Calculated properties

When SiH<sub>3</sub>CH<sub>3</sub>(ads) → SiH<sub>2</sub>CH<sub>3</sub>(ads) + H(ads) on TiSi<sub>2</sub>(111) (C54 phase, Si termination, F precoverage 15.4 nm⁻²) (simulation cell of 1.36 nm² in the surface plane) is calculated with harmonic transition-state theory on rev-vdW-DF2 (remark: this method missed its lab check on clean surfaces' barriers; the surface itself rearranges; the layer rearranges into a lower form than its reference; the layer has a lower arrangement that the search missed; counts from the reactant's rearranged layer; the top may be too high, as its layer is in a higher form than the reactant's; may include a further rebuilding of the surface), the log₁₀ of the forward rate constant k<sub>f</sub> (s⁻¹) at 200 °C is -10.4, the log₁₀ of the forward rate constant k<sub>f</sub> (s⁻¹) at 300 °C is -6.8 and the log₁₀ of the forward rate constant k<sub>f</sub> (s⁻¹) at 400 °C is -4.2.
We ran hybrid DFT (HSE06) on substitutional ruthenium on the germanium site (Ru<sub>Ge</sub>) in argutite (GeO<sub>2</sub>) (charge +1, spin 3/2, about D2h symmetry, nucleus: Ge with 6 O at 1.85 to 1.91 Å, 2.93 Å from the atom with the most spin, mean of 2 alike) (remark: the isotropic part lacks core polarization) and found that its ⁷³Ge isotropic HF parameter a is -7.19 MHz and its uniaxial part (A∥ − A<sub>iso</sub>)/2 of the Ge-73 hyperfine tensor is -0.40 MHz.
We ran PBEsol ΔSCF on HSE06 geometries on a Ga atom (bonded to 3 N at 1.93 to 1.94 Å; 2.0 Å from the defect's centre; 4.2 Å into the GaN from the interface at the N face (000-1) of GaN) at an N vacancy (charge +1; 3.6 Å into the GaN from the interface at the N face (000-1) of GaN) in a stack of pseudomorphic Al<sub>0.25</sub>Ga<sub>0.75</sub>N/GaN(0001) (remark: atoms' shifts narrowly missed their lab check; one small model of the interface; the alloy is an ordered stand-in) and found that its Ga 2p XPS chemical shift relative to the average binding energy inside defect-free GaN is 0.49 eV, its initial-state contribution to the Ga 2p core-level shift relative to the mean line position inside defect-free GaN is 0.88 eV and its Ga 2p core-level shift due to final-state screening, measured from the interior average of the GaN with the defect absent is -0.39 eV.
When CH<sub>3</sub>CH<sub>2</sub>O adsorbed on PF<sub>3</sub>-precovered Ir(111) with 2.9 PF<sub>3</sub> per nm² (simulation cell of 1.03 nm² in the surface plane) is calculated with r2SCAN+rVV10//rev-vdW-DF2 (remark: the same calculation in rev-vdW-DF2 missed its lab check on clean surfaces), the formation energy w.r.t. CH<sub>4</sub>(g) + H<sub>2</sub>O(g) + H<sub>2</sub>(g) is 1.55 eV and the shift in adsorption energy vs. the clean surface (positive if weaker) is 0.07 eV.